Relaxed structures from a DFT study of Rh(CH2CHCH2)(CO)2 adsorbed on Si-terminated MnP-type RhSi(011) (axes b < a < c) precovered with 7.6 Cl per nm²

They can include metastable forms and reference structures, such as a clean host or a free molecule. Learned potentials proposed many of the starting structures, and made any amorphous part.

A slab (C5Cl12H5O2Rh49Si48), relaxed in rev-vdW-DF2 with the first 48 atoms held:
121
Lattice="13.2151 0 0 -5.5688 11.9845 0 0 0 27.5" pbc="T T F"
Si 12.645 1.027 6
Si 5.431 1.414 6
Si 7.949 4.023 6
Si 0.735 4.41 6
Si 3.253 7.019 6
Si 9.255 7.406 6
Si -1.443 10.016 6
Si 4.559 10.403 6
Rh 10.353 0.718 6.726
Rh 1.421 2.201 6.726
Rh 5.657 3.714 6.726
Rh 9.94 5.197 6.726
Rh 0.961 6.71 6.726
Rh 5.244 8.194 6.726
Rh -3.735 9.707 6.726
Rh 0.548 11.19 6.726
Rh 3.475 0.243 6.992
Rh 7.711 1.756 6.992
Rh -1.221 3.239 6.992
Rh 3.015 4.752 6.992
Rh 7.298 6.235 6.992
Rh -1.681 7.748 6.992
Rh 2.602 9.231 6.992
Rh 6.838 10.744 6.992
Si 3.701 2.543 7.718
Si 9.702 2.93 7.718
Si -0.995 5.539 7.718
Si 5.006 5.926 7.718
Si 7.524 8.535 7.718
Si 0.31 8.922 7.718
Si 2.828 11.531 7.718
Si -4.386 11.918 7.718
Si 0.161 2.173 8.795
Si 6.162 2.559 8.795
Si 8.68 5.169 8.795
Si 1.466 5.556 8.795
Si 3.984 8.165 8.795
Si -3.23 8.552 8.795
Si -0.712 11.161 8.795
Si 5.289 11.548 8.795
Rh 6.848 0.35 9.521
Rh 11.084 1.863 9.521
Rh 2.152 3.346 9.521
Rh 6.388 4.859 9.521
Rh -2.544 6.343 9.521
Rh 1.692 7.856 9.521
Rh 5.975 9.339 9.521
Rh -3.004 10.852 9.521
Rh 8.45 2.949 9.729
Rh 4.225 1.398 9.763
Rh -0.472 4.399 9.814
Rh 3.751 5.939 9.753
Rh 8.055 7.399 9.784
Rh -0.947 8.915 9.789
Rh 3.361 10.388 9.784
Rh 7.578 11.934 9.798
Si 9.115 0.738 10.463
Si 1.957 1.089 10.524
Si 4.396 3.732 10.501
Si 10.476 4.045 10.524
Si 5.765 7.059 10.516
Si 8.218 9.718 10.496
Si 1.087 10.066 10.489
Si -0.282 6.708 10.566
Si 5.675 0.449 11.636
Si 11.619 0.832 11.611
Si 0.915 3.474 11.592
Si 6.955 3.774 11.64
Si 9.481 6.396 11.586
Si 2.231 6.772 11.63
Si 4.748 9.381 11.591
Si -2.461 9.77 11.572
Rh 7.702 1.573 12.162
Rh 2.972 4.574 12.229
Rh 3.336 0.108 12.26
Rh 7.178 6.082 12.273
Rh -1.774 7.572 12.321
Rh 2.449 9.098 12.302
Rh 6.741 10.563 12.263
Rh 5.018 2.627 12.432
Rh -0.217 10.137 12.412
Rh 0.666 1.119 12.472
Rh -1.363 3.036 12.532
Rh 9.249 4.167 12.495
Rh 4.522 7.147 12.508
Rh 8.816 8.616 12.48
Rh 4.12 11.597 12.466
Rh 0.315 5.684 12.691
Si 5.094 4.923 13.32
Si 6.583 8.223 13.342
Si -4.276 10.93 13.291
Si 1.85 11.347 13.275
Si 9.718 1.952 13.376
Si -1.968 5.261 13.445
Si 0.407 8.042 13.391
Si 2.929 2.169 13.505
Rh 0.991 3.395 14.043
C -0.67 2.248 14.315
Cl -1.4 11.063 14.327
Cl 8.013 5.127 14.371
Cl -3.065 7.956 14.401
Cl 3.282 8.135 14.4
Cl 5.436 10.884 14.351
C 1.144 5.308 14.61
O 12.165 1.522 15.158
Cl 1.722 11.436 15.334
C 3.387 1.986 15.361
Cl 9.386 2.039 15.414
Cl 5.091 4.97 15.405
Cl 6.653 8.134 15.406
Cl 0.165 8.34 15.425
Cl -4.444 11.026 15.365
Cl -2.021 5.175 15.528
H 4.447 2.16 15.587
O 1.513 5.866 15.567
H 3.085 0.988 15.704
C 2.477 3.062 15.847
H 2.907 4.053 15.975
C 1.186 2.83 16.281
H 0.823 1.811 16.396
H 0.626 3.616 16.791

A slab (C5Cl12H5O2Rh49Si48), relaxed in rev-vdW-DF2 with the first 48 atoms held:
121
Lattice="13.2151 0 0 -5.5688 11.9845 0 0 0 27.5" pbc="T T F"
Si 12.645 1.027 6
Si 5.431 1.414 6
Si 7.949 4.023 6
Si 0.735 4.41 6
Si 3.253 7.019 6
Si 9.255 7.406 6
Si -1.443 10.016 6
Si 4.559 10.403 6
Rh 10.353 0.718 6.726
Rh 1.421 2.201 6.726
Rh 5.657 3.714 6.726
Rh 9.94 5.197 6.726
Rh 0.961 6.71 6.726
Rh 5.244 8.194 6.726
Rh -3.735 9.707 6.726
Rh 0.548 11.19 6.726
Rh 3.475 0.243 6.992
Rh 7.711 1.756 6.992
Rh -1.221 3.239 6.992
Rh 3.015 4.752 6.992
Rh 7.298 6.235 6.992
Rh -1.681 7.748 6.992
Rh 2.602 9.231 6.992
Rh 6.838 10.744 6.992
Si 3.701 2.543 7.718
Si 9.702 2.93 7.718
Si -0.995 5.539 7.718
Si 5.006 5.926 7.718
Si 7.524 8.535 7.718
Si 0.31 8.922 7.718
Si 2.828 11.531 7.718
Si -4.386 11.918 7.718
Si 0.161 2.173 8.795
Si 6.162 2.559 8.795
Si 8.68 5.169 8.795
Si 1.466 5.556 8.795
Si 3.984 8.165 8.795
Si -3.23 8.552 8.795
Si -0.712 11.161 8.795
Si 5.289 11.548 8.795
Rh 6.848 0.35 9.521
Rh 11.084 1.863 9.521
Rh 2.152 3.346 9.521
Rh 6.388 4.859 9.521
Rh -2.544 6.343 9.521
Rh 1.692 7.856 9.521
Rh 5.975 9.339 9.521
Rh -3.004 10.852 9.521
Rh 4.23 1.414 9.794
Rh 8.445 2.933 9.784
Rh -0.469 4.401 9.803
Rh 3.751 5.936 9.755
Rh 8.055 7.392 9.792
Rh -0.948 8.921 9.788
Rh 3.35 10.376 9.753
Rh 7.59 11.947 9.753
Si 9.101 0.714 10.505
Si 1.956 1.087 10.528
Si 4.398 3.742 10.508
Si 10.479 4.047 10.527
Si 5.767 7.075 10.513
Si 8.231 9.721 10.451
Si 1.082 10.059 10.48
Si -0.284 6.709 10.553
Si 5.632 0.417 11.584
Si 11.611 0.759 11.628
Si 0.919 3.436 11.585
Si 6.947 3.825 11.602
Si 9.467 6.382 11.593
Si 2.225 6.737 11.611
Si 4.774 9.43 11.644
Si -2.469 9.774 11.588
Rh 2.959 4.545 12.23
Rh 2.457 9.089 12.239
Rh 6.811 10.529 12.152
Rh 3.319 0.091 12.297
Rh 7.619 1.591 12.283
Rh 7.158 6.103 12.318
Rh -1.77 7.562 12.304
Rh -1.369 3.026 12.442
Rh -0.196 10.145 12.441
Rh 0.644 1.091 12.472
Rh 5.016 2.613 12.474
Rh 9.229 4.156 12.504
Rh 4.479 7.132 12.459
Rh 8.82 8.592 12.455
Rh 4.102 11.62 12.462
Rh 0.319 5.663 12.668
Si 5.068 4.968 13.326
Si 6.535 8.347 13.292
Si -4.33 10.897 13.318
Si 1.865 11.233 13.271
Si 9.792 1.925 13.362
Si -1.955 5.226 13.425
Si 0.39 8.016 13.383
Si 2.92 2.149 13.57
Rh 0.933 3.377 14.046
C -0.592 2.042 14.172
Cl 3.257 8.112 14.347
Cl 6.406 1.987 14.372
Cl 8.014 5.159 14.402
Cl -3.075 7.944 14.378
Cl -1.359 11.101 14.367
C 1.168 5.297 14.573
O 12.247 1.208 14.921
Cl 2.061 11.136 15.326
Cl 9.573 1.991 15.422
Cl 5.008 5.026 15.406
Cl 0.14 8.3 15.418
Cl 6.427 8.429 15.352
Cl -4.425 10.916 15.392
C 3.155 1.927 15.459
Cl -2.007 5.159 15.507
O 1.552 5.866 15.518
H 2.753 0.946 15.744
H 4.199 2.021 15.782
C 2.286 3.049 15.914
H 2.776 4.013 16.041
C 0.972 2.912 16.323
H 0.538 1.923 16.461
H 0.449 3.75 16.786

A slab (C5Cl12H5O2Rh49Si48), relaxed in rev-vdW-DF2 with the first 48 atoms held:
121
Lattice="13.2151 0 0 -5.5688 11.9845 0 0 0 27.5" pbc="T T F"
Si 12.645 1.027 6
Si 5.431 1.414 6
Si 7.949 4.023 6
Si 0.735 4.41 6
Si 3.253 7.019 6
Si 9.255 7.406 6
Si -1.443 10.016 6
Si 4.559 10.403 6
Rh 10.353 0.718 6.726
Rh 1.421 2.201 6.726
Rh 5.657 3.714 6.726
Rh 9.94 5.197 6.726
Rh 0.961 6.71 6.726
Rh 5.244 8.194 6.726
Rh -3.735 9.707 6.726
Rh 0.548 11.19 6.726
Rh 3.475 0.243 6.992
Rh 7.711 1.756 6.992
Rh -1.221 3.239 6.992
Rh 3.015 4.752 6.992
Rh 7.298 6.235 6.992
Rh -1.681 7.748 6.992
Rh 2.602 9.231 6.992
Rh 6.838 10.744 6.992
Si 3.701 2.543 7.718
Si 9.702 2.93 7.718
Si -0.995 5.539 7.718
Si 5.006 5.926 7.718
Si 7.524 8.535 7.718
Si 0.31 8.922 7.718
Si 2.828 11.531 7.718
Si -4.386 11.918 7.718
Si 0.161 2.173 8.795
Si 6.162 2.559 8.795
Si 8.68 5.169 8.795
Si 1.466 5.556 8.795
Si 3.984 8.165 8.795
Si -3.23 8.552 8.795
Si -0.712 11.161 8.795
Si 5.289 11.548 8.795
Rh 6.848 0.35 9.521
Rh 11.084 1.863 9.521
Rh 2.152 3.346 9.521
Rh 6.388 4.859 9.521
Rh -2.544 6.343 9.521
Rh 1.692 7.856 9.521
Rh 5.975 9.339 9.521
Rh -3.004 10.852 9.521
Rh 4.241 1.429 9.763
Rh 8.451 2.943 9.775
Rh -0.461 4.398 9.789
Rh 3.754 5.922 9.801
Rh 8.057 7.401 9.792
Rh -0.957 8.905 9.772
Rh 3.365 10.394 9.786
Rh 7.574 11.931 9.793
Si 9.112 0.732 10.48
Si 1.976 1.072 10.504
Si 10.475 4.063 10.519
Si -0.292 6.709 10.515
Si 5.782 7.059 10.508
Si 8.234 9.728 10.504
Si 1.078 10.044 10.462
Si 4.417 3.707 10.559
Si 5.569 0.418 11.591
Si 11.639 0.813 11.6
Si 0.973 3.389 11.605
Si 6.932 3.793 11.617
Si 9.462 6.388 11.593
Si 2.255 6.772 11.592
Si 4.802 9.403 11.6
Si -2.459 9.819 11.642
Rh 7.63 1.535 12.219
Rh 3.316 0.133 12.26
Rh -1.35 3.101 12.311
Rh 2.954 4.557 12.326
Rh 7.162 6.087 12.311
Rh -1.767 7.571 12.296
Rh 2.49 9.071 12.301
Rh 6.768 10.586 12.305
Rh -0.201 10.078 12.388
Rh 0.694 1.16 12.478
Rh 9.196 4.137 12.491
Rh 0.319 5.614 12.499
Rh 4.522 7.157 12.474
Rh 8.814 8.581 12.45
Rh 4.133 11.615 12.493
Rh 5.064 2.614 12.658
Si 1.84 11.239 13.023
Si 9.781 1.963 13.332
Si -1.927 5.25 13.327
Si 0.44 7.938 13.299
Si 6.596 8.255 13.331
Si -4.196 10.962 13.303
Si 5.107 5.009 13.38
Si 2.805 2.158 13.455
Rh 5.772 0.417 14.298
Cl -0.463 2.118 14.405
Cl 1.668 4.883 14.42
Cl 8.114 5.254 14.394
Cl -2.974 8.074 14.381
Cl 3.335 8.145 14.399
Cl 5.499 10.981 14.393
C 6.13 2.357 14.505
O 6.67 2.964 15.346
Cl 9.672 1.942 15.401
C 2.852 1.977 15.368
Cl -1.877 5.181 15.393
Cl 4.894 5.209 15.44
Cl 0.289 8.137 15.367
Cl 6.65 8.175 15.395
Cl -4.431 10.916 15.382
H -2.033 11.144 15.357
C 1.405 11.711 15.57
H 1.91 1.481 15.652
H 2.855 2.987 15.799
C 4.019 1.206 15.9
C -1.343 11.815 15.859
O 2.075 11.338 16.428
H 4.667 1.773 16.576
H -0.749 11.359 16.653

A slab (C5Cl12H5O2Rh49Si48), relaxed in rev-vdW-DF2 with the first 48 atoms held:
121
Lattice="13.2151 0 0 -5.5688 11.9845 0 0 0 27.5" pbc="T T F"
Si 12.645 1.027 6
Si 5.431 1.414 6
Si 7.949 4.023 6
Si 0.735 4.41 6
Si 3.253 7.019 6
Si 9.255 7.406 6
Si -1.443 10.016 6
Si 4.559 10.403 6
Rh 10.353 0.718 6.726
Rh 1.421 2.201 6.726
Rh 5.657 3.714 6.726
Rh 9.94 5.197 6.726
Rh 0.961 6.71 6.726
Rh 5.244 8.194 6.726
Rh -3.735 9.707 6.726
Rh 0.548 11.19 6.726
Rh 3.475 0.243 6.992
Rh 7.711 1.756 6.992
Rh -1.221 3.239 6.992
Rh 3.015 4.752 6.992
Rh 7.298 6.235 6.992
Rh -1.681 7.748 6.992
Rh 2.602 9.231 6.992
Rh 6.838 10.744 6.992
Si 3.701 2.543 7.718
Si 9.702 2.93 7.718
Si -0.995 5.539 7.718
Si 5.006 5.926 7.718
Si 7.524 8.535 7.718
Si 0.31 8.922 7.718
Si 2.828 11.531 7.718
Si -4.386 11.918 7.718
Si 0.161 2.173 8.795
Si 6.162 2.559 8.795
Si 8.68 5.169 8.795
Si 1.466 5.556 8.795
Si 3.984 8.165 8.795
Si -3.23 8.552 8.795
Si -0.712 11.161 8.795
Si 5.289 11.548 8.795
Rh 6.848 0.35 9.521
Rh 11.084 1.863 9.521
Rh 2.152 3.346 9.521
Rh 6.388 4.859 9.521
Rh -2.544 6.343 9.521
Rh 1.692 7.856 9.521
Rh 5.975 9.339 9.521
Rh -3.004 10.852 9.521
Rh -0.45 4.409 9.75
Rh 7.569 11.91 9.725
Rh 4.234 1.409 9.8
Rh 8.444 2.938 9.789
Rh 3.75 5.929 9.789
Rh 8.059 7.4 9.79
Rh -0.948 8.922 9.786
Rh 3.37 10.41 9.829
Si 9.109 0.734 10.507
Si 1.939 1.055 10.515
Si 4.4 3.724 10.512
Si 10.475 4.085 10.465
Si -0.291 6.712 10.512
Si 5.782 7.066 10.512
Si 8.222 9.727 10.51
Si 1.09 10.043 10.52
Si 5.662 0.392 11.606
Si 11.699 0.76 11.6
Si 0.943 3.365 11.635
Si 6.929 3.808 11.604
Si 9.469 6.401 11.591
Si 2.237 6.78 11.595
Si 4.796 9.379 11.645
Si -2.464 9.78 11.595
Rh -1.38 3.112 12.17
Rh 3.352 0.076 12.291
Rh 7.653 1.59 12.317
Rh 2.929 4.556 12.289
Rh 7.168 6.098 12.314
Rh -1.765 7.555 12.298
Rh 2.467 9.046 12.334
Rh 6.808 10.561 12.275
Rh 0.708 1.13 12.493
Rh 5.007 2.599 12.478
Rh 9.219 4.173 12.487
Rh 0.307 5.593 12.483
Rh 4.513 7.119 12.478
Rh 8.84 8.601 12.484
Rh -0.175 10.113 12.478
Rh 4.12 11.479 12.553
Si 9.907 1.979 13.009
Si 2.746 2.214 13.341
Si 5.12 4.95 13.335
Si -1.898 5.176 13.331
Si 0.423 7.92 13.348
Si 6.589 8.293 13.327
Si -4.293 10.935 13.402
Si 1.867 11.194 13.369
Rh 11.477 0.809 14.343
Cl 6.429 2.018 14.402
Cl 1.635 4.825 14.389
Cl 8.073 5.134 14.403
Cl -3.018 7.899 14.398
Cl 3.27 7.951 14.39
Cl -1.419 11.035 14.375
C 4.866 11.058 14.475
C -4.406 11.019 15.304
Cl 3.009 2.119 15.418
Cl -1.841 4.999 15.402
Cl 5.019 4.971 15.4
Cl 0.264 7.917 15.412
Cl 6.649 8.189 15.403
O 4.656 10.367 15.392
Cl 1.742 11.15 15.439
C 10.377 1.647 15.617
H 0.576 1.777 15.61
H -4.365 9.986 15.678
H -3.514 11.552 15.665
C 7.584 11.706 15.822
C -0.194 1.098 15.972
H 6.88 11.067 16.362
O 9.719 2.07 16.46
H 12.427 1.475 16.806

A slab (C5Cl12H5O2Rh49Si48), relaxed in rev-vdW-DF2 with the first 48 atoms held:
121
Lattice="13.2151 0 0 -5.5688 11.9845 0 0 0 27.5" pbc="T T F"
Si 12.645 1.027 6
Si 5.431 1.414 6
Si 7.949 4.023 6
Si 0.735 4.41 6
Si 3.253 7.019 6
Si 9.255 7.406 6
Si -1.443 10.016 6
Si 4.559 10.403 6
Rh 10.353 0.718 6.726
Rh 1.421 2.201 6.726
Rh 5.657 3.714 6.726
Rh 9.94 5.197 6.726
Rh 0.961 6.71 6.726
Rh 5.244 8.194 6.726
Rh -3.735 9.707 6.726
Rh 0.548 11.19 6.726
Rh 3.475 0.243 6.992
Rh 7.711 1.756 6.992
Rh -1.221 3.239 6.992
Rh 3.015 4.752 6.992
Rh 7.298 6.235 6.992
Rh -1.681 7.748 6.992
Rh 2.602 9.231 6.992
Rh 6.838 10.744 6.992
Si 3.701 2.543 7.718
Si 9.702 2.93 7.718
Si -0.995 5.539 7.718
Si 5.006 5.926 7.718
Si 7.524 8.535 7.718
Si 0.31 8.922 7.718
Si 2.828 11.531 7.718
Si -4.386 11.918 7.718
Si 0.161 2.173 8.795
Si 6.162 2.559 8.795
Si 8.68 5.169 8.795
Si 1.466 5.556 8.795
Si 3.984 8.165 8.795
Si -3.23 8.552 8.795
Si -0.712 11.161 8.795
Si 5.289 11.548 8.795
Rh 6.848 0.35 9.521
Rh 11.084 1.863 9.521
Rh 2.152 3.346 9.521
Rh 6.388 4.859 9.521
Rh -2.544 6.343 9.521
Rh 1.692 7.856 9.521
Rh 5.975 9.339 9.521
Rh -3.004 10.852 9.521
Rh -0.464 4.394 9.723
Rh 3.752 5.942 9.744
Rh 4.239 1.406 9.793
Rh 8.447 2.934 9.785
Rh 8.053 7.393 9.784
Rh -0.944 8.93 9.793
Rh 3.362 10.393 9.788
Rh 7.587 11.94 9.833
Si 9.104 0.729 10.511
Si 1.968 1.082 10.527
Si 4.414 3.732 10.472
Si 10.479 4.078 10.486
Si -0.297 6.703 10.499
Si 5.773 7.056 10.514
Si 8.217 9.713 10.522
Si 1.087 10.053 10.51
Si 5.663 0.395 11.6
Si 11.615 0.794 11.642
Si 0.924 3.412 11.636
Si 6.952 3.795 11.589
Si 9.47 6.379 11.597
Si 2.233 6.762 11.63
Si 4.772 9.374 11.595
Si -2.465 9.794 11.607
Rh -1.403 3.117 12.201
Rh 2.975 4.551 12.179
Rh 3.349 0.117 12.324
Rh 7.645 1.576 12.31
Rh 7.159 6.073 12.3
Rh -1.783 7.564 12.274
Rh 2.464 9.066 12.287
Rh 6.734 10.541 12.333
Rh 0.593 1.083 12.541
Rh 5.048 2.624 12.479
Rh 9.212 4.154 12.483
Rh 0.293 5.631 12.469
Rh 4.514 7.128 12.489
Rh 8.814 8.594 12.48
Rh -0.185 10.133 12.477
Rh 4.117 11.574 12.473
Si 2.821 2.306 13.196
Si 9.874 1.973 13.308
Si 5.049 4.949 13.344
Si 0.413 7.918 13.329
Si 1.896 11.219 13.336
Si -1.894 5.163 13.409
Si 6.575 8.212 13.353
Si -4.28 10.901 13.372
Rh 0.817 3.353 14.187
Cl 6.396 1.994 14.398
Cl 8.011 5.079 14.398
Cl -3.036 7.814 14.369
Cl 3.254 8.015 14.388
Cl 5.404 10.814 14.386
Cl -1.308 11.171 14.403
C -0.086 1.617 14.501
C 2.422 2.524 15.1
C -1.716 5.093 15.316
O 12.635 1.081 15.413
Cl 9.797 1.98 15.383
Cl 4.885 4.924 15.411
Cl 0.223 8.1 15.403
Cl 6.635 8.067 15.416
Cl -4.263 10.747 15.435
Cl 1.961 11.14 15.399
H 1.013 5.756 15.553
H 10.553 4.689 15.705
H -1.617 6.131 15.666
C -0.551 4.28 15.814
C 0.759 4.752 15.892
O 2.773 2.268 16.19
H -0.815 3.398 16.404
H 1.437 4.318 16.626

A slab (C5Cl12H5O2Rh49Si48), relaxed in rev-vdW-DF2 with the first 48 atoms held:
121
Lattice="13.2151 0 0 -5.5688 11.9845 0 0 0 27.5" pbc="T T F"
Si 12.645 1.027 6
Si 5.431 1.414 6
Si 7.949 4.023 6
Si 0.735 4.41 6
Si 3.253 7.019 6
Si 9.255 7.406 6
Si -1.443 10.016 6
Si 4.559 10.403 6
Rh 10.353 0.718 6.726
Rh 1.421 2.201 6.726
Rh 5.657 3.714 6.726
Rh 9.94 5.197 6.726
Rh 0.961 6.71 6.726
Rh 5.244 8.194 6.726
Rh -3.735 9.707 6.726
Rh 0.548 11.19 6.726
Rh 3.475 0.243 6.992
Rh 7.711 1.756 6.992
Rh -1.221 3.239 6.992
Rh 3.015 4.752 6.992
Rh 7.298 6.235 6.992
Rh -1.681 7.748 6.992
Rh 2.602 9.231 6.992
Rh 6.838 10.744 6.992
Si 3.701 2.543 7.718
Si 9.702 2.93 7.718
Si -0.995 5.539 7.718
Si 5.006 5.926 7.718
Si 7.524 8.535 7.718
Si 0.31 8.922 7.718
Si 2.828 11.531 7.718
Si -4.386 11.918 7.718
Si 0.161 2.173 8.795
Si 6.162 2.559 8.795
Si 8.68 5.169 8.795
Si 1.466 5.556 8.795
Si 3.984 8.165 8.795
Si -3.23 8.552 8.795
Si -0.712 11.161 8.795
Si 5.289 11.548 8.795
Rh 6.848 0.35 9.521
Rh 11.084 1.863 9.521
Rh 2.152 3.346 9.521
Rh 6.388 4.859 9.521
Rh -2.544 6.343 9.521
Rh 1.692 7.856 9.521
Rh 5.975 9.339 9.521
Rh -3.004 10.852 9.521
Rh -0.459 4.397 9.705
Rh 3.744 5.928 9.707
Rh 3.365 10.389 9.707
Rh 7.567 11.923 9.707
Rh 4.237 1.403 9.801
Rh 8.443 2.937 9.805
Rh 8.061 7.398 9.8
Rh -0.949 8.93 9.803
Si 9.103 0.72 10.514
Si 1.948 1.071 10.51
Si 4.424 3.718 10.489
Si 10.47 4.081 10.477
Si -0.283 6.711 10.512
Si 5.767 7.067 10.509
Si 8.243 9.717 10.479
Si 1.079 10.075 10.476
Si 5.677 0.447 11.631
Si 6.957 3.824 11.628
Si 9.496 6.428 11.62
Si -2.434 9.825 11.621
Si 11.665 0.816 11.686
Si 0.955 3.435 11.681
Si 2.271 6.809 11.69
Si 4.781 9.426 11.691
Rh -1.374 3.168 12.155
Rh 3.015 4.585 12.162
Rh 2.45 9.158 12.156
Rh 6.837 10.575 12.161
Rh 7.182 6.123 12.346
Rh 3.363 0.135 12.361
Rh 0.707 1.152 12.431
Rh 7.662 1.605 12.377
Rh 0.31 5.624 12.439
Rh 4.532 7.148 12.436
Rh -1.738 7.595 12.352
Rh 4.137 11.619 12.437
Rh 5.023 2.656 12.547
Rh 9.239 4.171 12.517
Rh 8.844 8.641 12.519
Rh -0.154 10.158 12.511
Si 9.977 1.954 13.278
Si 2.688 2.382 13.266
Si 5.099 4.986 13.317
Si -1.893 5.22 13.32
Si 0.576 7.945 13.28
Si 6.525 8.368 13.284
Si -4.299 10.974 13.32
Si 1.929 11.216 13.3
Cl 8.053 5.152 14.422
Cl -2.991 7.973 14.43
Cl -1.326 11.124 14.437
Cl 6.432 2.007 14.498
Cl 10.346 1.718 15.302
Cl 2.232 2.643 15.278
Cl 0.9 7.714 15.315
Cl 6.182 8.573 15.314
Cl 2.193 11.046 15.349
Cl -1.663 5.093 15.374
Cl 4.869 5.182 15.371
Cl -4.5 11.14 15.376
H 4.312 1.042 16.456
C 4.611 1.192 17.498
H 4.062 3.284 17.465
H -0.011 11.235 17.606
C 7.345 3.715 17.68
O 7.773 4.782 17.704
Rh 6.651 1.955 17.75
C 8.292 1.038 17.964
C 4.533 2.489 18.042
C 5.379 0.192 18.128
O 9.259 0.473 18.229
H 4.559 2.635 19.127
H 5.448 0.154 19.219

A slab (C5Cl12H5O2Rh49Si48), relaxed in rev-vdW-DF2 with the first 48 atoms held:
121
Lattice="13.2151 0 0 -5.5688 11.9845 0 0 0 27.5" pbc="T T F"
Si 12.645 1.027 6
Si 5.431 1.414 6
Si 7.949 4.023 6
Si 0.735 4.41 6
Si 3.253 7.019 6
Si 9.255 7.406 6
Si -1.443 10.016 6
Si 4.559 10.403 6
Rh 10.353 0.718 6.726
Rh 1.421 2.201 6.726
Rh 5.657 3.714 6.726
Rh 9.94 5.197 6.726
Rh 0.961 6.71 6.726
Rh 5.244 8.194 6.726
Rh -3.735 9.707 6.726
Rh 0.548 11.19 6.726
Rh 3.475 0.243 6.992
Rh 7.711 1.756 6.992
Rh -1.221 3.239 6.992
Rh 3.015 4.752 6.992
Rh 7.298 6.235 6.992
Rh -1.681 7.748 6.992
Rh 2.602 9.231 6.992
Rh 6.838 10.744 6.992
Si 3.701 2.543 7.718
Si 9.702 2.93 7.718
Si -0.995 5.539 7.718
Si 5.006 5.926 7.718
Si 7.524 8.535 7.718
Si 0.31 8.922 7.718
Si 2.828 11.531 7.718
Si -4.386 11.918 7.718
Si 0.161 2.173 8.795
Si 6.162 2.559 8.795
Si 8.68 5.169 8.795
Si 1.466 5.556 8.795
Si 3.984 8.165 8.795
Si -3.23 8.552 8.795
Si -0.712 11.161 8.795
Si 5.289 11.548 8.795
Rh 6.848 0.35 9.521
Rh 11.084 1.863 9.521
Rh 2.152 3.346 9.521
Rh 6.388 4.859 9.521
Rh -2.544 6.343 9.521
Rh 1.692 7.856 9.521
Rh 5.975 9.339 9.521
Rh -3.004 10.852 9.521
Rh 4.228 1.399 9.733
Rh 8.442 2.936 9.712
Rh -0.448 4.407 9.742
Rh 8.065 7.404 9.723
Rh -0.954 8.915 9.746
Rh 3.748 5.922 9.782
Rh 3.366 10.391 9.796
Rh 7.571 11.908 9.769
Si 9.14 0.73 10.472
Si 4.424 3.702 10.536
Si 10.479 4.059 10.475
Si -0.278 6.71 10.482
Si 5.769 7.07 10.476
Si 8.241 9.717 10.517
Si 1.079 10.059 10.511
Si 1.907 1.092 10.57
Si 0.962 3.367 11.632
Si 9.438 6.369 11.613
Si 2.276 6.795 11.603
Si 4.814 9.406 11.612
Si -2.431 9.837 11.644
Si 5.656 0.439 11.668
Si 11.765 0.831 11.673
Si 6.971 3.801 11.678
Rh 3.307 0.172 12.214
Rh 7.732 1.575 12.158
Rh -1.379 3.127 12.203
Rh 7.127 6.145 12.166
Rh -1.756 7.579 12.201
Rh 2.974 4.597 12.31
Rh 2.481 9.09 12.324
Rh 6.821 10.596 12.344
Rh 9.248 4.161 12.436
Rh -0.163 10.143 12.438
Rh 5.029 2.629 12.5
Rh 0.296 5.613 12.463
Rh 4.566 7.177 12.527
Rh 8.836 8.574 12.458
Rh 4.158 11.593 12.483
Rh 0.777 1.255 12.875
Si 9.865 1.959 13.264
Si 5.289 4.96 13.289
Si 0.422 7.949 13.267
Si -4.132 10.934 13.336
Si 1.86 11.333 13.268
Si -1.934 5.175 13.358
Si 6.651 8.187 13.376
Si 2.971 2.15 13.576
Cl -3.032 7.682 14.312
Cl 1.654 4.906 14.434
Cl 3.313 8.058 14.417
Cl 5.435 10.81 14.392
C -0.13 1.521 14.653
Cl 4.636 1.618 14.95
Cl 9.395 2.215 15.275
Cl 5.65 4.835 15.327
Cl 0.212 8.074 15.332
Cl 1.651 11.41 15.326
O 12.215 1.279 15.398
Rh 1.46 2.677 15.361
Cl -1.776 4.991 15.434
Cl 6.78 8.097 15.441
Cl -3.775 10.628 15.36
C 1.955 1.367 16.596
H 3.212 5.221 16.796
H 0.811 4.578 16.903
C 1.569 3.841 17.203
C 2.901 4.388 17.433
O 2.317 0.754 17.496
H 1.204 3.206 18.017
C 3.751 3.931 18.371
H 4.734 4.381 18.511
H 3.489 3.094 19.022
